First-principles data

Li3Pd (I4/mmm) (on the lattice of Li3In) was studied in GGA-PBE, where its elastic constant C44 equals 11.95 GPa.
PtSn2S6 (P-3m1) was studied in PET-OMat-S+D3(BJ) (machine-learned potential), where its elastic constant C44 equals 14.06 GPa and its Voigt-Reuss-Hill Poisson ratio ν_VRH equals 0.239.
SnSi3 (P-4m2) (on the lattice of GeSi3) was studied in SevenNet-l3i5 (machine-learned potential), where its elastic constant C44 equals 28.96 GPa, its Voigt-Reuss-Hill Poisson ratio ν_VRH equals 0.380, its aggregate compressional wave velocity VP equals 5.881 km/s, its isotropic aggregate VS equals 2.588 km/s and its θD from elastic constants equals 314.3 K.
Within SevenNet-l3i5 (machine-learned potential), Mg3SeTe2 (P6_3mc) is found to have an elastic constant C44 of 12.22 GPa.